Calculated properties

crystal, space group, case, functional, remark, result
KAuO₂, "Cmcm, #63", "+1.5% biaxial strain in the (001) plane, other dimensions held", r2SCAN, -, energy relative to the unstrained structure 1.964 meV per atom; mean in-plane normal stress in the tension-positive convention 1.058 GPa
FrCsAt₂, "P4/mmm, #123", +1.6% biaxial strain in the (001) plane, r2SCAN+rVV10+SOC, -, energy relative to the unstrained structure 2.058 meV per atom; mean in-plane normal stress in the tension-positive convention 0.395 GPa
HgZn₄S₅, "I-4, #82", +0.8% biaxial strain in the (001) plane, PBEsol, -, energy relative to the unstrained structure 0.651 meV per atom; mean in-plane normal stress in the tension-positive convention 0.639 GPa
La6MoO12, R-3, +1.5% biaxial strain in the (10-10) plane, MACE-MPA-0 (machine-learned potential), -, energy relative to the unstrained structure 3.858 meV per atom; mean in-plane normal stress in the tension-positive convention 2.466 GPa
MgCdZn2S4, R3m, -2.4% uniaxial strain along [11-20], PBEsol, -, "energy relative to the unstrained structure 2.655 meV per atom; σ (uniaxial, tension positive) -1.669 GPa"
B₂NP, "Pmc2₁, #26", "-3.6% biaxial strain in the (100) plane, other dimensions held", GAM, -, energy relative to the unstrained structure 48.50 meV per atom; mean in-plane normal stress in the tension-positive convention -26.09 GPa
Zr₃Co, "Cmcm, #63", +1.5% shear strain between [010] and [001], EAM (force field), doubtful: it relaxed to a cell whose proportions differ from the given one's by over 8%, energy relative to the unstrained structure 0.697 meV per atom; shear stress 0.763 GPa
rhombohedral perovskite LaGaO₃, -, "+3.6% biaxial strain in the (0001) plane, other dimensions held", r2SCAN, -, energy relative to the unstrained structure 40.46 meV per atom; mean in-plane normal stress in the tension-positive convention 14.11 GPa
zinc-blende InP, "F-43m, #216", +3.6% shear strain between [001] and [110], r2SCAN+D3(BJ), -, energy relative to the unstrained structure 4.805 meV per atom; shear stress 1.684 GPa
tetragonal SrCuO₂, -, +2.4% uniaxial strain along [110], MACE-MPA-0 (machine-learned potential), -, "energy relative to the unstrained structure 5.790 meV per atom; σ (uniaxial, tension positive) 5.651 GPa"
MgCd₅S₆, "Cm, #8", "-3.6% biaxial strain in the (010) plane, other dimensions held", r2SCAN, -, energy relative to the unstrained structure 28.91 meV per atom; mean in-plane normal stress in the tension-positive convention -5.525 GPa
Na₂Li₂SnO₄, "C2/m, #12", +1.5% uniaxial strain along [100], r2SCAN, -, "energy relative to the unstrained structure 0.929 meV per atom; σ (uniaxial, tension positive) 1.692 GPa"
BaMn2Sb2, I4/mmm, +1% uniaxial strain along [100], HSE06, not the ground state; doubtful, "energy relative to the unstrained structure 0.678 meV per atom; σ (uniaxial, tension positive) 0.730 GPa"
ZrPdSn, F-43m, "+2% biaxial strain in the (111) plane, other dimensions held", PBEsol, -, energy relative to the unstrained structure 14.79 meV per atom; mean in-plane normal stress in the tension-positive convention 5.620 GPa
fcc Ir, Fm-3m, +0.8% uniaxial strain along [110], GFN1-xTB (tight binding), -, "energy relative to the unstrained structure 1.091 meV per atom; σ (uniaxial, tension positive) 2.214 GPa"
NaSr2AcTe2Se2, P2/m, "+3% uniaxial strain along [010], other dimensions held", r2SCAN, -, "energy relative to the unstrained structure 6.672 meV per atom; σ (uniaxial, tension positive) 2.046 GPa"
BiSbIn2O6, Pmn21, -1% uniaxial strain along [001], PET-OMat-S (machine-learned potential), -, "energy relative to the unstrained structure 0.505 meV per atom; σ (uniaxial, tension positive) -1.208 GPa"
scheelite-type CaMoO4, I41/a, +3% biaxial strain in the (110) plane, MACE-MPA-0 (machine-learned potential), -, energy relative to the unstrained structure 8.458 meV per atom; mean in-plane normal stress in the tension-positive convention 3.107 GPa
hcp Au, -, +1% uniaxial strain along [11-20], PBEsol, "doubtful: the k-mesh, or the interpolation on it, may be too coarse", "energy relative to the unstrained structure 0.719 meV per atom; σ (uniaxial, tension positive) 1.324 GPa"
SrCaAuSb, F-43m, +1.5% uniaxial strain along [100], PBEsol, -, "energy relative to the unstrained structure 1.060 meV per atom; σ (uniaxial, tension positive) 0.827 GPa"
Ga5Al3Sb4As4, Amm2, +3% uniaxial strain along [100], r2SCAN, -, "energy relative to the unstrained structure 7.008 meV per atom; σ (uniaxial, tension positive) 2.844 GPa"
wurtzite ZnO, P63mc, -0.8% biaxial strain in the (10-10) plane, r2SCAN, -, energy relative to the unstrained structure 0.711 meV per atom; mean in-plane normal stress in the tension-positive convention -1.482 GPa
LiCuGa₂Se₄, "I-4, #82", -0.75% uniaxial strain along [110], PBEsol, -, "energy relative to the unstrained structure 0.249 meV per atom; σ (uniaxial, tension positive) -0.484 GPa"
wurtzite CdS, "P6₃mc, #186", -1.5% uniaxial strain along [1-100], PBEsol, -, "energy relative to the unstrained structure 0.939 meV per atom; σ (uniaxial, tension positive) -0.720 GPa"